Task: estimate the LDA result for InAlSb₂ in P3m1 ((0001) in-plane biaxial strain of -0.5%).
Answer: mh* (harmonic average over directions) 0.072 m_e